## monoclinic hafnium oxide in #14, Y incorporated on the Hf sublattice next to C incorporated on the O sublattice, charge +2, at a 3-fold site of O, C1 symmetry, atom: the defect's C, with 2 O, 2 Hf and 1 Y as neighbours
r2SCAN results
highest local vibrational mode (LVM) frequency with only this atom allowed to move: 881 cm-1
middle principal Einstein frequency of the atom with the rest of the lattice held fixed: 752 cm-1
Einstein wavenumber along the softest principal axis (all other atoms fixed): 469 cm-1

## amorphous SiO2 with 2.1 OSiMe3 and 2.1 OH per nm², O atom (in C5H10O2; bonded to C, and to Si of the surface) of reacted tBuCOOH (turned into C6H13O2 (with CH3 from the slab, on Si)), coverage 0.69 per nm²
r2SCAN ΔSCF on r2SCAN+rVV10 geometries results
remark: its lab check passed, but had no case like this; one small patch, and a learned potential made the glass; the surface is metastable, as it has a lower form; other products may be lower
O 1s binding energy (referenced to the vacuum level of the adsorbate-free surface, calibrated to one measured line): 536.35 eV
O 1s chemical shift referenced to the substrate's own O 1s line: -1.23 eV
initial-state contribution to the O 1s core-level shift relative to the substrate peak: -1.09 eV
final-state contribution to the O 1s core-level shift relative to the substrate peak: -0.14 eV